formula & symmetry & functional & crystal density [g/cc] & average nearest-neighbour interatomic distance [Å] & length of lattice vector a [Å] & lattice parameter b [Å] & unit-cell parameter c [Å] & mean distance between the Lu site and its first-shell neighbors [Å] \\
\hline
Mg2Lu3In & Cmmm & DFT (PBEsol) & 7.803 & 3.144 & 5.130 & 15.49 & 3.687 & 3.263 \\